First-principles data

We ran PBEsol on YGaAlN3 in P3m1 and found that its mass per unit volume is 4.817 g/cm3, its mean NN distance is 1.973 angstrom, its lattice parameter along the a axis is 3.304 angstrom, its c is 8.302 angstrom and its average Y-site bond length (4 nearest neighbors) is 2.179 angstrom.
We ran PBEsol on Fe6CoPd in Amm2 and found that its mass per unit volume is 8.868 g/cm3, its mean NN distance is 2.445 angstrom, its lattice parameter along the a axis is 4.017 angstrom, its b lattice parameter is 5.771 angstrom, its c is 8.085 angstrom and its average Pd-site bond length (8 nearest neighbors) is 2.508 angstrom.
We ran SevenNet-0 (machine-learned potential) on monoclinic hafnium zirconium niobium nitride (Hf2ZrNbN4) in P2/m (-2.4% isotropic strain within the (001) plane) and found that its mean atomic volume is 11.5 Å3/atom.
We ran PBEsol on orthorhombic FePCl in Pmn21 (remark: doubtful) and found that its harmonic mean of the directional hole effective masses is 3.191 m₀.
We ran SevenNet-l3i5 (machine-learned potential) on cubic tin nitride (Sn3N4) in I-43d and found that its Hill-averaged shear modulus GH is 44.97 GPa, its Young's modulus (Voigt–Reuss–Hill average) is 116.0 GPa, its structural energy difference relative to the Fd-3m form is 127.6 meV/atom, its isotropic Poisson ratio (VRH) is 0.290, its empirically estimated Vickers hardness is 6.791 GPa and its longitudinal acoustic velocity (polycrystalline average) is 4.936 km s⁻¹. Measurements on Sn3N4 (γ, spinel, Fd-3m) find a shear modulus of 64 GPa (nanoindentation) and a Vickers hardness of 11 GPa.
When Ta2O5 in Pbam is calculated with SevenNet-l3i5 (machine-learned potential), the ΔEf is -2.77 eV atom⁻¹. In experiments on Ta2O5 (β), the formation enthalpy is -489 kcal/mol (powder, 298.15 K, combustion bomb calorimetry).
We ran PBEsol on CsLaCl4 in R-3m (at 6 GPa) and found that its mean atomic volume is 27.6 Å3/atom.
When Zr5CuPb3 in P63/mcm (+0.5% biaxial strain in the (10-10) plane) is calculated with PBE, the mean atomic volume is 22.3 Å3/atom.